First-principles data

Within r²SCAN+SOC, Sn2Sb3As3 (space group Fmm2) is found to have an energy of formation of 0.02 eV/atom. MgBe2SeS2 (space group Cc) was studied in HSE, where its shortest distance from Mg to its first shell of neighbours equals 2.405 Å and its longest distance from Mg to its first shell of neighbours equals 2.529 Å. rubidium tantalate (space group R-3) (fixed KTaO3 cell) was studied in r²SCAN (remark: without LO-TO splitting), where its top optical phonon equals 813 cm-1. Hf2ZrWN4 (space group Pmm2) was studied in r²SCAN, where its density of states within about 0.2 eV of the Fermi level equals 0.350 states/eV per atom. Within SCAN, LaNiCu2 (space group R-3m) is found to have an energy of formation of -0.15 eV/atom. Within r²SCAN, NaAlAsH (space group P6_3mc) (+2% strain applied along the [11-20] axis) is found to have a volume of 18.8 Å³/atom. Within GGA-PBEsol, CuSn2GaO4 (space group C2/m) (remark: without LO-TO splitting) is found to have a top optical phonon of 640 cm-1. Within PET-OMAD-S (machine-learned potential), TiRh3 (space group Pm-3m) (-1.5% uniaxial strain along [001]) is found to have a lowest optical phonon at the zone centre (negative if imaginary) of 167.9 cm⁻¹. HfZr2Al (space group P4/mmm) was studied in r²SCAN (remark: doubtful), where its mean Fermi velocity equals 2.792 10⁵ m/s. CuGaSTe (space group I2_12_12_1) was studied in PET-MAD-S 1.6 (machine-learned potential) (remark: doubtful), where its mean lattice thermal conductivity at 300 K equals 6.626 W/(m K) and its mean lattice thermal conductivity at 300 K with a single isotope of each element equals 6.723 W/(m K). Mn2Ge (space group P6_3/mmc) was studied in HISS (remark: doubtful), where its volume equals 17.6 Å³/atom. Within GGA-PBEsol, cubic perovskite strontium metasilicate (pressurized to 5 GPa) is found to have a lowest optical phonon at the zone centre (negative if imaginary) of 254.3 cm⁻¹, a mean electronic relative permittivity of 3.954, a long-wavelength refractive index (mean over directions) of 1.988 and a birefringence (extraordinary less ordinary index) of 0.000. In experiments on SrSiO3 (monoclinic) at ambient pressure, the refractive index is 1.637 (at 589 nm, larger of two listed indices). HfNbInC (space group P-3m1) was studied in HSE, where its lowest optical phonon at the zone centre (negative if imaginary) equals 59.28 cm⁻¹. Within GGA-PBEsol, InGa2AlAs4 (space group P3m1) is found to have a volume of 24.0 Å³/atom. Ba2SH2 (space group P-3m1) was studied in SCAN+rVV10, where its energy of formation equals -1.36 eV/atom. Within OFR2, Al6PAs5 (space group C222) (biaxially strained by +0.75% in the (001) plane) is found to have a volume of 22.5 Å³/atom. TaIr5Al4 (space group P4/mmm) was studied in r²SCAN, where its resistivity from phonons at 300 K (in the basal plane) equals 4.736 μΩ cm, its resistivity from phonons at 300 K (along c) equals 5.304 μΩ cm, its electron-phonon coupling constant λ equals 0.309 and its electrons' mean free path at 300 K equals 50.10 nm. Within r²SCAN, Zn3ScS4 (space group Cmmm) (fixed Mg3ScS4 cell) is found to have a phonon-limited resistivity at 300 K of 46.6 μΩ cm. Ba2NiCuAs2 (space group P-6m2) was studied in GGA-PBEsol, where its density of states within about 0.2 eV of the Fermi level equals 0.529 states/eV per atom, its shear modulus (Hill average) equals 33.33 GPa, its Young's modulus (Hill average) equals 85.24 GPa, its elastic constant C11 equals 114.9 GPa, its elastic constant C12 equals 52.53 GPa and its elastic constant C13 equals 36.49 GPa. MgNi5 (space group Cmmm) was studied in MACE-MPA-0 (machine-learned potential), where its volume equals 11.7 Å³/atom. Within HSE, vanadium monoselenide (space group P6_3/mmc) (+1% strain applied along the [0001] axis) (remark: not the ground state; without LO-TO splitting) is found to have a top optical phonon of 259 cm-1. Within r²SCAN, Sc3GaN4 (space group Cmmm) is found to have an elastic Debye temperature of 789.3 K. Within HSE, Ba2PbF6 (space group Immm) (biaxially strained by +1.6% in the (010) plane) (remark: without LO-TO splitting) is found to have a top optical phonon of 303 cm-1. LaCrSi2 (space group Cmcm) was studied in HSE12s (remark: not the ground state; doubtful), where its volume equals 20.7 Å³/atom.